Simulation summary

We ran HSE06 hybrid DFT on one N atom replacing one O atom in a-InGaZnO4 at a reduced density of 5.53 g/cm³ (O site originally coordinated by two Ga at 1.81 and 1.90 Å and one In at 2.14 Å) (remark: a learned potential made the glass; not checked against measurements, and a related check on crystals missed; one site in one model) and found that its transition level ε(+1/-1) measured from the VBM is 1.58 eV.